Simulation summary

## Hg4SiS6 (Cc)
r2SCANh results
net moment: 0.00 μB per atom

## K3VSe4 (Pnma)
r2SCAN+rVV10 results
net moment: 0.00 μB per atom

## NaNi₂AlO₄ (Cmmm)
r2SCAN+U results
net moment: 0.00 μB per atom

## Na2MnO4 (Fd-3m)
r2SCAN+U results
net moment: 0.14 μB per atom

## HgMoO4 (C2/c)
r2SCAN results
net moment: 0.00 μB per atom

## NaZn4As3 (P4/mmm)
r2SCAN+rVV10 results
net moment: 0.00 μB per atom

## GdCoIn₅ (P4/mmm)
r2SCAN results
net moment: 0.00 μB per atom

## KNaO (P4/nmm)
r2SCANh results
net moment: 0.00 μB per atom